Calculated properties

PBEsol on HSE06 geometries gives Mo on a lattice site ($\mathrm{Mo_{Si}}$) in diamond cubic Si (charge -1, spin 1/2, about D2d symmetry, nucleus: Si with 4 Si at 2.35 to 2.36 Å, 7.71 Å from the atom with the most spin, mean of 4 alike) a spin density integrated over the atom's Voronoi cell of 0.002 electrons.